crystal; symmetry; functional; percent expansion of the a axis for 1% volume expansion; % change in c per 1% change in cell volume
IrAl2O6; P4_2/mnm, No. 136; r²SCAN; 0.36; 0.28